- Gd2Fe2CoSi9 (Cmcm): PBE+U largest single-site spin moment (m_max) 6.900 μB
- rhombohedral NiO (nickel(II) oxide) (R-3m), [11-20] axis strained by +3%, remaining dimensions unchanged: LDA largest single-site spin moment (m_max) 1.200 μB [observed: unstrained NiO (rhombohedral, R-3m): ordered moment 2 μB (for Ni, neutron diffraction)]
- monoclinic NiIn2F8 (P21/c): r²SCAN largest single-site spin moment (m_max) 1.780 μB
- orthorhombic Rb2MnS2 (Ibam): PBE (remark: not the ground state) largest single-site spin moment (m_max) 4.075 μB
- rhombohedral Fe3TeO6 (R-3): r²SCAN largest single-site spin moment (m_max) 3.660 μB
- cubic NiHgF3 (Pm-3m), ferromagnetic configuration: HSE06 largest single-site spin moment (m_max) 1.820 μB
- tetragonal ErNbO4 (erbium niobate) (I-4m2): HSE06 largest single-site spin moment (m_max) 2.951 μB
- tetragonal MnFe2Al (I4/mmm): LDA largest single-site spin moment (m_max) 2.033 μB